PET-MAD-S 1.6 (machine-learned potential) gives cubic Nb6VAl (Pm-3) (remark: without LO-TO splitting) an ω_max(Γ) of 266 cm-1.